formula  symmetry  case  functional  remark  substitution energy [eV]
GaHg₂AgTe₄  I4̄2m  Cd at the Hg position, 1 of 8 replaced  BEEF-vdW  doubtful: it includes the strain energy of another functional's geometry  -0.80
InAgLaMg  F4̄3m  Sn at the In position, 1 of 8 replaced  r2SCAN+SOC  doubtful: it includes the strain energy of another functional's geometry  -0.19
Hf₂Ge  I4/mcm  W at the Ge position, 1 of 8 replaced  r2SCAN+SOC  doubtful: it includes the strain energy of another functional's geometry  3.70
stannite Cu2HgGeS4  I-42m  Nb substituting for Hg, 1 in 5  MACE-MPA-0 (machine-learned potential)  -  -0.66